First-principles data

When Al3GaNb12 in Pmmm is calculated with r2SCAN, the formation energy is -0.2 eV per atom. We ran r2SCAN+rVV10 on Ga2GeSe in I-42d and found that its density is 5.15 g/cm³, its energy above competing phases is -1 meV/atom and its cohesive energy is 3.55 eV/atom. We ran r2SCAN on MnIr4 in I4/m and found that its formation energy is -0.2 eV per atom. When wurtzite cadmium telluride is calculated with r2SCAN+rVV10, the flatness of the equilibrium shape is 1 and the mean surface energy of the equilibrium shape is 0.40 J/m². When a (023)-oriented Ti2HfN4 surface in Cmcm is calculated with r2SCAN, the surface energy is 1.7 J/m². We ran HSE06 on Lu8Ge3VO20 in P1 and found that its calculated band gap is 3.0 eV. When TaSc16Bi15S48 in R3 is calculated with HSEsol (remark: the magnetic order is undecided), the magnetic moment is 0.0 μB per atom. When Sr5Si2N6 in P2_12_12_1 is calculated with G0W0 with spin-orbit coupling, the calculated band gap is 3.1 eV. We ran r2SCAN on AlS in Pnnm and found that its volume is 23 Å³ per atom. When a (105)-oriented Ga4HgRh5 surface in P4/mmm is calculated with r2SCAN, the work function is 4.8 eV. When InAsO3 in R3m is calculated with G0W0 from r2SCAN, the calculated band gap by G0W0 is 5.20 eV. We ran HSE06 on CdCu2GeSeS3 in Cm and found that its calculated band gap is 1.5 eV. When AlCaBaF7 in P2/c is calculated with r2SCAN+rVV10, the elongation of the equilibrium shape is 1, the flatness of the equilibrium shape is 1.29, the share of the equilibrium shape on its main form of face is 36 %, the mean surface energy of the equilibrium shape is 0.60 J/m², the formation energy of a 5 nm particle is -4.105 eV per atom and the sphericity of the equilibrium shape is 0.889. When La8P4Se3 in C2/m is calculated with RPBE, the adsorption energy of H by RPBE is -0.71 eV. We ran rev-vdW-DF2 on As2Te2S in R-3m and found that its volume is 26 Å³ per atom. We ran RPBE on a (111)-oriented In7Pu surface in Fm-3m and found that its adsorption energy of H by RPBE is 0.17 eV, its adsorption energy of O by RPBE is -0.58 eV and its adsorption energy of H less that of O by RPBE is 0.75 eV.